Simulation summary

| Crystal | System | Functional | Remark | Standard deviation over atoms of the initial-state Ga 1s shift [eV] | Lowest initial-state Ga 1s binding-energy shift (relative to their mean) [eV] | Highest initial-state Ga 1s binding-energy shift (relative to their mean) [eV] |
|---|---|---|---|---|---|---|
| amorphous In-Ga-Zn oxide (In:Ga:Zn = 1:4:1) | 48 Ga atoms, defect-free, quenched sample 3 | r²SCAN | not checked against measurements; a learned potential made the glass | 0.18 | -0.54 | 0.40 |